Calculated properties

Crystal	Symmetry	System	Functional	Result	experiment
Cu₂O₂Sr	#141	S_O defect, 1/20 substitution	RS-DDH	computed largest energy gap near the Fermi level 3.367 eV; computed energy gap between occupied and unoccupied states 3.367 eV	undoped Cu2O2Sr (tetragonal, I41/amd): band gap = 3.3 eV (direct)
Mo2SSe2Te	-	Sb substituting for Te in a sheet, 12.5% Sb	N12-SX	computed largest energy gap near the Fermi level 1.083 eV; computed energy gap between occupied and unoccupied states 0.614 eV; net μ_spin per cell 1 Bohr magnetons; maximum local spin moment 0.277 Bohr magnetons	-
chalcopyrite AlCuSe₂	-	Ag_Cu defect, Ag doping level: 10%	DFT-HSE06	computed largest energy gap near the Fermi level 2.255 eV; computed energy gap between occupied and unoccupied states 2.255 eV	undoped AlCuSe2 (chalcopyrite, I-42d): band gap = 2.65 eV (110 K, direct)
Mg₃Se₄Te₄Zn₅	#6	-	RS-DDH+SOC	computed largest energy gap near the Fermi level 1.996 eV; computed energy gap between occupied and unoccupied states 1.996 eV	-